First-principles data

Nb₃Zn in Pm3̄n by DFT (r2SCAN) -> density of electronic states g(E) within roughly 0.4 eV on either side of the Fermi level 1.192 states/eV per atom
Na₄Ta₃NbSe₆Te₂ in Cm by SevenNet-l3i5 (machine-learned potential) -> mean atomic volume 22 Å³/atom
FeMnPtPd₂Ni₃ in Pm by r2SCAN+rVV10 -> mean atomic volume 13 Å³/atom
ScTiN in Pnma by optB86b-vdW -> density of electronic states g(E) within roughly 0.4 eV on either side of the Fermi level 0.816 states/eV per atom
TaSn₂ in P3₁12, neutral vacancy on the Sn sublattice, Ta-rich environment, 27 atoms per supercell by hybrid DFT (HSE06) (remark: doubtful: it includes the strain energy of another functional's geometry) -> formation enthalpy 1.1 eV
ReSTe in F4̄3m, W-for-Re substitution, 1 out of 16 by r2SCAN+D3(BJ)-ATM (remark: doubtful) -> substitution energy -0.6 eV
Si5C7 in Pmm2, neutral Si-on-C antisite (site 6 of 7), 48-atom cell, Si-rich by SevenNet-0 (machine-learned potential) (remark: doubtful: it relaxed to a cell whose proportions differ from the given one's by over 8%) -> formation enthalpy 0.7 eV
LiAgBi₂Se₄ in P2/m, neutral antisite Ag on the Li sublattice, 32-site supercell by r2SCAN+SOC -> theoretical largest energy gap near the Fermi level 0.234 eV, theoretical E_gap (HOMO-LUMO) 0.234 eV
Ga5AlAs2Sb4 in Pm, Sn substituting for Al, 1 in 4 by mBEEF (remark: doubtful: it includes the strain energy of another functional's geometry) -> substitution energy 1.1 eV
NbVO4 in Cmcm by DFT (r2SCAN) (remark: doubtful: two programs disagree under PBEsol) -> formation energy per atom -2.7 eV per atom
NiAu2Zn in P4/mmm, neutral Ni-on-Au antisite, 32-atom cell, from the pure elements by DFT (r2SCAN) -> formation enthalpy 0.3 eV
Mn2Fe5 in P-1, (100) surface, 8.7 Å film by HSE12s -> net magnetization 3.5 μ_B/atom
YGa₄ (100) in Imma, 4.4 Å slab by DFT (r2SCAN) -> work function φ 3.8 eV
MgLa₂Zn₃Al₄ in C222, Ga-for-Al substitution (site 1 of 3), 1 out of 12 by WC -> density of electronic states g(E) within roughly 0.4 eV on either side of the Fermi level 0.340 states/eV per atom
MgMnPt₂ in P4/mmm, Mo-for-Mn substitution, 1 out of 8 by DFT (PBEsol) (remark: not the ground state) -> unit-cell parameter a 4.096 Å, cell parameter along the c axis 3.549 Å, average of the 12 shortest interatomic distances from the doping site 2.781 Å, relative change in volume per atom 0.549 %
La₂MoO₅ in I4/m, Fe-for-Mo substitution, 1 out of 4 by DFT (r2SCAN) -> net magnetic moment of the simulation cell (spin only) 2.001 Bohr magnetons, maximum local spin moment 1.537 Bohr magnetons
CsRbHg₃Sn₂S₈ in P1 by hybrid DFT (HSE06) (remark: doubtful: it relaxed to a cell whose proportions differ from the given one's by over 8%) -> mean atomic volume 32 Å³/atom
SrZn₂GeSi (100) in I4mm, 4.3 Å slab by N12 -> work function φ 3.1 eV
chalcopyrite-type CuPN₂, Mo-for-P substitution, doped with 10% molybdenum by DFT (PBEsol) -> theoretical largest energy gap near the Fermi level 0.558 eV, theoretical E_gap (HOMO-LUMO) 0.558 eV
Zr₄IrGa (100) in I422, 9.9 Å slab by optB88-vdW -> work function φ 3.6 eV
MgZnGaAl₂ in I4mm, Pb-for-Mg substitution, 1 out of 5 by DFT-LDA -> density of electronic states g(E) within roughly 0.4 eV on either side of the Fermi level 0.264 states/eV per atom
Rh7Ge in Pmm2 by DFT (PBEsol) -> density of electronic states g(E) within roughly 0.4 eV on either side of the Fermi level 1.291 states/eV per atom
Ta₃NbMo₄ in Im3̄m by hybrid DFT (HSE06) -> bulk elastic modulus 244 GPa
Cr₃Ge in Pm3̄n, Pb-for-Cr substitution, 1 out of 24 by N12 (remark: doubtful: it includes the strain energy of another functional's geometry) -> substitution energy 5.1 eV